Computed values

With r²SCAN+rVV10, we obtain for Ba₂CaCu₂Si₂ [R3̄m, No. 166] a sliding energy barrier of 0.09 meV/Å² and a barrier height for layer gliding (at the higher-barrier gap where there are two) of 0.09 meV/Å². With r²SCAN+rVV10, we obtain for Cs2AuH2 [P4/mnc] a sliding energy barrier of 0.04 meV/Å² and a barrier height for layer gliding (at the higher-barrier gap where there are two) of 0.04 meV/Å².